1. the first transition state in the aqueous cleavage of the B-O bond of B(OH)2-OSi(OH)3 (a cluster model of borosilicate glass) by HF with H3O⁺, 3 further explicit waters, etchant at 1 mol/L, its parts already together, associative path; at this point: B-F forms and H transfer: B3LYP-D4/C-PCM B–O distance to the leaving group 1.394 Å, imag. freq. (abs. value) 375 cm-1, interatomic distance r(B-F) for the developing bond 1.945 Å, angle between the forming bond and the leaving-group bond 98 deg
2. monoclinic HfO₂ (P2₁/c), Mn_{Hf}, charge 0, spin 3/2, about C1 symmetry, nucleus: O with 1 Mn at 1.86 Å and 2 Hf at 2.08 to 2.09 Å, 1.86 Å from the atom with the most spin: HSE06 isotropic ¹⁷O HFCC 0.93 MHz, electron–nuclear dipolar coupling constant T for ¹⁷O (A∥ = A_iso + 2T) 6.39 MHz, quadrupolar coupling constant χ of oxygen-17 -5.57 MHz, EFG asymmetry parameter η 0.41, site spin magnetisation (Voronoi-cell integration) -0.052 electrons, spin-up minus spin-down s occupation in the atom's PAW sphere -0.001 electrons
3. gas-phase dissociative ionization e⁻ + InCl2(StBu) → InCl(StBu) + Cl⁺ + 2 e⁻: PBE0-D3(BJ)//ωB97X-D3(BJ) (remark: not checked against measurements) thermochemical threshold Eth(0 K) 16.72 eV
4. orthorhombic Nb₄V₂Si₅ (Ibam), crystal structure from r2SCAN, cell edges c, a, b in order of increasing length: r2SCAN product of bulk resistivity and electron mean free path for current along a, with constant mean free path 18.7 ×10⁻¹⁶ Ω m², ρλ along the b axis at constant λ 29.4 ×10⁻¹⁶ Ω m², ρλ along the c axis at constant λ 15.7 ×10⁻¹⁶ Ω m², constant-mean-free-path ρλ (harmonic mean over the three principal axes) 19.8 ×10⁻¹⁶ Ω m²
5. amorphous In-Ga oxide (In:Ga = 3:1), O atom (bonded to 4 In; 3.97 Å from the defect) at interstitial H (charge -1; as a hydroxyl; nearest metals Ga at 2.5 Å, In at 2.6 Å, In at 2.9 Å, Ga at 3.0 Å and In at 3.1 Å): HSE06 on r2SCAN geometries (remark: such values missed their lab check; a learned potential made the glass; metals trap two of the electrons, and in HSE06 such forms are almost never as stable as charge +1) ¹⁷O quadrupole coupling constant (C_Q) 1.94 MHz
6. thin melt-quenched Al₂O₃ liner on MnP-type PdSi(010), surface cell of 137 Å², layer of 51 atoms/nm², ensemble average over 2 samples: r2SCAN (remark: a learned potential made the layer) average Pd–Al bond length between deposited atoms and the substrate 2.75 Å, average Si–Al bond length between deposited atoms and the substrate 2.66 Å, average Si–O bond length between deposited atoms and the substrate 1.70 Å
7. Cu at the Σ11 (113)[11̄0] symmetric tilt grain boundary in fcc Ir, taking the place of iridium atoms, 8.16 solute atoms per square nanometre: r2SCAN + Landauer transport (remark: this method missed its lab check on pure metals' clean boundaries; may not be converged) RA_doped − RA_clean 0.259 fΩ m², RA 0.543 fΩ m², average electron reflection coefficient 52.5 %, areal Landauer conductance 0.9671 ×10¹⁵ S/m²
8. [11̄00]-tilt (112̄4) symmetric grain boundary in hexagonal close-packed hafnium: RPBE (remark: not checked against measurements; a lower structure may exist; the work of separation may be too high; may not be converged; may depend on the cell's size; the boundary is a wide layer) work of separation into two free surfaces 3.19 J/m2
9. Si₄₀C₄₄H₆₀ model of a-SiC:H at 42 at% H, reaction Si-CH3 + NH3 → Si-NH2 + CH4 of one molecule with one Si-CH3 bond, at one 1.86 Å bond picked for a low product, with the attacked Si bonded to 4 C, and the leaving C to 3 H and 1 Si at angles of 107°, 113° and 114° to the bond, in the product: r2SCAN+rVV10 (remark: the glass is a bond-switching model) atoms-in-molecules (AIM) charge on the Si undergoing attack 2.86 e, Bader charge on the N atom of the molecule -1.65 e
10. Pca2₁ ZrO₂ with 6.25% Nd on cation sites, compensated by vacancies on 1.56% of O sites, single-domain (001) epitaxial film at +2% in-plane biaxial strain, single Zr₃₀Nd₂O₆₃ SQS, 1 ∥ long axis, 3 ∥ polarization defined relative to the fluorite phase: PBEsol (remark: not checked against measurements) stiffness matrix element C11 229 GPa, stiffness matrix element C22 325 GPa, stiffness matrix element C33 314 GPa, stiffness matrix element C23 102 GPa, stiffness matrix element C13 72 GPa, stiffness matrix element C12 72 GPa
11. one Mg atom on free-standing monolayer h-BN with a single B vacancy whose 3 rim atoms are replaced by O: HSE06+rVV10 on r2SCAN+rVV10 geometries (remark: not checked against measurements) energy barrier for passing through the monolayer from the landing site 2.91 eV
12. gas-phase fragmentation reaction [YCl₃(OH₂)]⁺ → [H₂O]⁺ + YCl₃: ωB97M-V//ωB97X-D3(BJ) (remark: not checked against measurements) reaction energy for dissociation at 0 K 3.63 eV
13. bare, unpassivated (110) RuAl, surface Ru atom (bonded to 6 Al and 4 Ru, and to S of the adsorbate; 0.1 Å above the adsorbate-free surface's top heavy atom; one of 2 alike) beside intact adsorbed SO2, θ = 1.00 nm⁻²: r2SCAN+rVV10 minimum Ru–Al bond length 2.53 Å, length of the longest ruthenium–aluminum bond 2.75 Å, d_min(Ru–Ru) 2.90 Å, d_max(Ru–Ru) 3.02 Å, length of the Ru-S bond to the adsorbed species 2.24 Å
14. (2×2)-O/Ru(0001) (0.25 ML, hcp hollow), C atom (bonded to 3 H and N; one of 8 alike) of intact adsorbed Ti(NMe2)4, θ = 0.99 nm⁻²: PBEsol ΔSCF on r2SCAN+rVV10 geometries (remark: not checked against measurements) XPS chemical shift of C 1s relative to carbon bonded to 3 H and N in gaseous tetrakis(dimethylamido)titanium, corrected by adding the adsorbate-free substrate's work function -0.42 eV
15. amorphous-phase W₈₀P₂₀, structure obtained by quenching the liquid: PBEsol (remark: a learned potential made the glass) characteristic distance from P to its nearest P neighbour 3.18 Å, typical nearest-neighbour distance from P to W 2.39 Å, characteristic distance from W to its nearest W neighbour 2.63 Å
16. Si(100)-(2×1) with two H atoms per dimer, one at each end, Cl atom (bonded to Si of the surface) of reacted PCl3 (split into Cl2P (on Si) and Cl (on Si)), θ = 0.85 nm⁻²: r2SCAN+rVV10 (remark: other products may be lower) Cl–Si(surf) bond length 2.07 Å, height h above the top non-H atom of the adsorbate-free slab 1.6 Å
17. cubic InP (F4̄3m), under uniaxial strain perpendicular to (111), in-plane lattice parameters fixed: r2SCAN in-plane normal stress along [11̄0] at maximum stress (tension positive) 2.53 GPa, tension-positive in-plane direct stress at right angles to [11̄0] at the highest stress reached 2.53 GPa, smallest indium–phosphorus separation at maximum stress between atoms that were neighbours at zero strain 2.61 Å, maximum In–P bond length at peak stress (bonds as defined in the unstrained crystal) 2.92 Å
18. amorphous InGaZnO₄ generated with a cooling rate of 270 K/ps, O atom (neighbours Zn at 1.87 Å (which has 4 O), Zn at 1.94 Å (5 O), Zn at 2.01 Å (5 O), Ga at 2.06 Å (4 O); 3.72 Å from the defect) at interstitial H (charge -1; as H on metal; nearest metals Ga at 1.7 Å, In at 2.3 Å, Ga at 2.5 Å, Ga at 2.6 Å and Zn at 3.1 Å): r2SCAN (remark: not checked against measurements; a learned potential made the glass; usually not the lowest form at this charge; without the cell's charged background, about 0.2 eV higher per unit of positive charge; with the core hole its sign may differ) O 1s binding energy shift without final-state effects, relative to the O average in the defect-free film -0.18 eV, defect-induced initial-state shift in the O 1s binding energy of the same atom -0.65 eV
19. hexagonal AlN (P6₃mc), N PKA, hexagonal wurtzite lattice, struck atom bound to 4 aluminum atoms, cell of 192 atoms at 0 K, a single 29.7 eV recoil in the [-0.79 -0.21 1 -0.34] direction, 40° from heading straight for a bonded atom, initial line of flight missing the aluminum atom 1.5 Å ahead by 1.2 Å: r2SCAN molecular dynamics time to peak potential energy 58.2 fs, PKA displacement magnitude Δr at maximum E_pot 3.38 Å, d_min(Al–Al) reached in the cell 2.39 Å, Al–N distance of closest approach in the simulation cell 1.34 Å, d_min(N–N) reached in the cell 1.23 Å
20. bixbyite In₂O₃, Al_{In}, charge +1, spin 1/2, on the In site with 6 O at a mean 2.19 Å, about C2 symmetry, nucleus: Al with 6 O at 1.93 to 2.00 Å, part of the defect, 1.93 Å from the atom with the most spin: DD-PBE0 on HSE06 geometries site spin magnetisation (Voronoi-cell integration) -0.012 electrons
21. reaction N2H4* → 2 NH2* on Mo(110) precovered with 1.1 PhEt per nm², 1.75 nm² cell, PhEt: ethylbenzene: harmonic transition-state theory on RPBE//rev-vdW-DF2 (remark: any barrier to entering the layer is left out) log10 of the unblocked reaction probability per gas-surface encounter at 300 °C (no blocking by the layer) -0.4
22. interstitial H in the near-interface region of the Al₂SiO₅/GaN(0001) system, 5.1 Å into the GaN from interface 2, the N face, (000-1), of GaN against Al2SiO5, bonded to 1 Ga + 1 N at charge +1, bonded to 3 Ga at charge -1: HSE06 (remark: one site in one model; shallow levels aren't counted) stable defect charge at EF − EV = 0, with EV that of GaN 1 e, stable charge state at the CBM of GaN -1 e
23. dissociative attachment of a free electron to C₂H₅Cl (gas phase, products CH₃CHCl⁻ and H), parent molecule: chloroethane: ωB97M-V//ωB97X-D3(BJ) (remark: not checked against measurements) thermochemical threshold Eth(0 K) 3.59 eV
24. wurtzite-structure AlN containing 16.7 at.% magnesium and 16.7 at.% titanium relative to total cations, 0 GPa, Al₃₂Mg₈Ti₈N₄₈ quasirandom supercell, single configuration: LDA longitudinal wave velocity along the c axis at constant electric displacement 9.12 km s⁻¹
25. HF-adsorbed a-Al₂O₃ (7.2 HF/nm², initially bare surface), removal of one surface atom as H2O(g), A = 1.11 nm² per surface cell: r2SCAN+rVV10 (remark: not checked against measurements; a rebuilt layer, which a real surface needn't reach; an upper bound; one patch of a glass that a learned potential made) lowest removal energy found among the sites, with any ligands supplied by the surface 2.28 eV
26. reaction CoF(CO)₃(g) + e⁻ → CoF(CO)₂⁻(g) + CO⁺(g) + e⁻: ωB97M-V//ωB97X-D3(BJ) (remark: not checked against measurements; a ground state's spin is unsure; spin-contaminated) thermochemical threshold Eth(0 K) 13.60 eV
27. CuAu-ordered GaAlAs₂ (P4̄m2), Moᵢ, ordered alloy: DD-RSH-CAM (remark: a lower state may be missing; less sure for a partly filled d or f shell; this method missed its lab check) (1+/2+) defect level above the top of the valence band 0.48 eV, (1+/2+) defect level below the bottom of the conduction band 1.55 eV, (0/1+) defect level above the top of the valence band 0.98 eV, (0/1+) defect level below the bottom of the conduction band 1.05 eV
28. gaseous WHCl⁺, quartet, cation of: chlorohydridotungsten: ωB97X-D3(BJ) energy of zero-point vibrations 0.189 eV
29. orthorhombic Si₂ON₂ (Cmc2₁), Mn_{Si}: HSE06 (remark: this method missed its lab check) max. stable charge state q 1 e, q_min (lowest stable charge state) -2 e
30. gaseous TiCpH3⁻, doublet, anion of: (cyclopentadienyl)trihydridotitanium: ωB97X-D3(BJ) energy of zero-point vibrations 2.707 eV
31. cubic GaAs (F4̄3m), As PKA, individual trajectory, 144-atom cell, T = 0 K, struck atom bound to 4 Ga atoms and given 11.9 eV of kinetic energy, directed about 3° from [111] and 68° from the direction of a bonding partner, Ga atom 4.2 Å forward along the recoil axis at a lateral offset of 2.1 Å: r2SCAN molecular dynamics potential energy increase ΔU with respect to the ideal lattice after 680.11 fs 8.49 eV
32. a Si dangling bond (backed by two Ge and one Si) near the interface of HfO2/SiO2 on Si0.75Ge0.25(001) strained to Si, 0.6 Å into the Si0.75Ge0.25 from interface 4, the lower (001) face of Si0.75Ge0.25 against SiO2, total charge 0, reaction: Si• + H2 → Si-H + H: LC-ωPBE (remark: one path at one site in one model; the released atom ends up bonded, not free; an end point may not be fully relaxed; more than one step, with one saddle converged; the same calculation in HSE06 missed its lab check) energy at the top of the minimum-energy path relative to the unreacted neutral dangling bond and isolated H₂ 1.33 eV